| formula | space group | case | functional | DOS near EF (about ±0.2 eV) [states/eV per atom] | ⟨vF⟩ [10⁵ m/s] |
|---|---|---|---|---|---|
| 3R-NbSe2 | R3m | ε_[11-20] = -1%, uniaxial | HSE12s | 0.761 | 2.796 |